| compound | symmetry | case | theory | remark | result |
|---|---|---|---|---|---|
| AuCl (gold(I) chloride) | #141 | - | r2SCAN | doubtful | mean distance to the nearest neighbour 2.307 Å |
| Ti$_3$La | #65 | using the LaSc$_3$ cell parameters | PBEsol | - | mean distance to the nearest neighbour 3.287 Å; mean distance from the Ti site to its 12 nearest neighbours 3.308 Å |
| PdTaTe$_3$S | #8 | using the PtPdTe$_3$S cell parameters | rVV10 | - | mean distance to the nearest neighbour 2.719 Å; mean distance from the Ta site to its 6 nearest neighbours 2.848 Å |
| BaHOCl | P63mc | on the lattice of BaHOBr | r2SCAN | - | mean distance to the nearest neighbour 1.940 Å; mean distance from the Cl site to its 13 nearest neighbours 3.488 Å |
| Rh6ZnGaSn4 | P6/mmm | on the lattice of Co6ZnGaSn4 | PBEsol | - | mean distance to the nearest neighbour 2.551 Å; mean distance from the Rh site to its 10 nearest neighbours 2.553 Å |
| Al$_5$PBi$_2$Sb$_2$ | #160 | +1.6% biaxial strain in (0001), no Poisson relaxation | r2SCAN | - | mean distance to the nearest neighbour 2.626 Å; shortest distance from Bi to its first shell of neighbours 2.720 Å; longest distance from Bi to its first shell of neighbours 2.759 Å |
| orthorhombic Rb$_2$Li$_4$PSb | Pmm2, no. 25 | using the Cs$_2$Li$_4$PSb cell parameters | HSE06 | - | mean distance to the nearest neighbour 2.821 Å; mean distance from the Rb site to its first shell of neighbours 4.043 Å |
| IrTaGe | #216 | +2.4% biaxial strain in (110), no Poisson relaxation | r2SCAN | - | mean distance to the nearest neighbour 2.622 Å; shortest distance from Ta to its first shell of neighbours 2.621 Å; longest distance from Ta to its first shell of neighbours 2.647 Å |
| GaSe (gallium selenide) | #166 | using the GaS cell parameters | r2SCAN+D3(BJ) | - | mean distance to the nearest neighbour 2.393 Å; mean distance from the Se site to its 3 nearest neighbours 2.399 Å |
| Pd$_3$CuW$_2$ | #25 | using the W$_2$PtPd$_3$ cell parameters | r2SCAN | - | mean distance to the nearest neighbour 2.686 Å; mean distance from the Cu site to its 12 nearest neighbours 2.741 Å |
| delafossite copper aluminum oxide | #166 | uniaxial [0001] strain of +2%, laterally clamped | r2SCAN | - | mean distance to the nearest neighbour 1.905 Å; shortest distance from Cu to its first shell of neighbours 1.903 Å; longest distance from Cu to its first shell of neighbours 1.903 Å |
| CdGaInO$_4$ | #160 | using the InGaZnO$_4$ cell parameters | r2SCAN | - | mean distance to the nearest neighbour 1.969 Å; mean distance from the Cd site to its 4 nearest neighbours 2.093 Å |
| Cs$_2$TeCl$_2$Br$_4$ | #139 | using the Rb$_2$TeCl$_2$Br$_4$ cell parameters | PBEsol | - | mean distance to the nearest neighbour 2.876 Å; mean distance from the Cs site to its 12 nearest neighbours 3.737 Å |
| AlV$_2$ | #63 | +3% biaxial strain in (010), no Poisson relaxation | r2SCAN | - | mean distance to the nearest neighbour 2.601 Å; shortest distance from V to its first shell of neighbours 2.582 Å; longest distance from V to its first shell of neighbours 3.177 Å |
| BaSeBr | #71 | uniaxial [010] strain of -4.5%, laterally clamped | r2SCAN | - | mean distance to the nearest neighbour 2.947 Å; shortest distance from Se to its first shell of neighbours 2.406 Å; longest distance from Se to its first shell of neighbours 2.406 Å |
| CsCl-type rhodium aluminide | - | -3% biaxial strain in (110), no Poisson relaxation | r2SCAN | - | mean distance to the nearest neighbour 2.501 Å; shortest distance from Al to its first shell of neighbours 2.501 Å; longest distance from Al to its first shell of neighbours 2.553 Å |